We ran optB88-vdW//rev-vdW-DF2 on Al(CH3)3 adsorbed on an Al/Sc-terminated Al3Sc(111) slab already carrying 2.5 Me-amd per nm² (2.03 nm² cell, Me-amd: N,N'-dimethylacetamidinate) (remark: the same calculation in rev-vdW-DF2 missed its lab check on clean surfaces; the layer rearranges into a higher form than its reference, and a lower one may exist; the clean surface's cell may differ in width) and found that its adsorption energy penalty vs. the clean surface (positive = weaker binding) is -0.11 eV.
When a Hf atom (bonded to 5 O at 1.90 to 2.12 Å; 2.2 Å from the defect's centre; 5.2 Å into the amorphous HfO2 from the interface) at an O vacancy (charge +2; 3.1 Å into the amorphous HfO2 from the interface) in a stack of amorphous HfO2 on monolayer MoS2 is calculated with PBEsol ΔSCF on HSE06+D3(BJ) geometries (remark: atoms' shifts narrowly missed their lab check; one small model of the interface; the frozen core made Hf's shifts 21% too large in test molecules), the ΔBE(Hf 4f) vs. the interior mean of defect-free amorphous HfO2 is 0.61 eV, the Hf 4f ΔBE (initial-state part, ref. mean BE inside a-HfO2 without the defect) is 0.61 eV and the ΔBE(Hf 4f), final-state component, w.r.t. avg. BE inside defect-free a-HfO2 is 0.00 eV.